alpha-quartz-type GaAsO4 [P3121], (10-11) surface, ending in half a plane of Ga over GaO, from the bulk band edges by r2SCAN meta-GGA => ionization energy 9.25 eV
CoTi2O2(PO4)2 [P2_1/c], (10-1) facet, top layer O, then O, O, a half-occupied layer of P, O, O and Ti, from the bulk band edges by r²SCAN+U => ionization energy 8.93 eV